Task: estimate the DFT (r2SCAN) result for Sr₂MgTeO₆ [C2/m].
Answer: volume 12.4 Å³/atom

Task: estimate the DFT (r2SCAN) result for the (131) surface of Mg2ZrIn3 [Cmmm].
Answer: surface energy 0.87 J/m2

Task: estimate the r2SCAN's bands fitted to HSE06's (with spin-orbit coupling) result for AsSe₂ [P2₁] (temperature: 600, bands: hse06, carriers: holes, doping: 19).
Answer: band gap of the bands used, in HSE06 with spin-orbit coupling 0.97 eV

Task: estimate the Boltzmann equation in the hybrid HSE06 result for MgHg₄Te₅ (magnesium mercury telluride) [I-4m2] (remark: k-mesh untested).
Answer: ratio of the best direction's lattice thermal conductivity to the worst's at 300 K by the Boltzmann equation in HSE06 1.29, lattice thermal conductivity in its worst direction at 300 K by the Boltzmann equation in HSE06 0.88 W/(m K) and mean lattice thermal conductivity in HSE06 at 300 K 1.05 W/(m K)